Computed values

| compound | case | functional | distance between the carbon solute and its closest molybdenum neighbor [Å] | C solute charge from Bader analysis [e] | Voronoi cell volume of the C solute [Å^3] |
|---|---|---|---|---|---|
| C at a Σ3(110) twist GB in bcc Mo | lowest-energy site, one solute atom per 0.84 nm² | r²SCAN | 2.04 | -1.56 | 9.3 |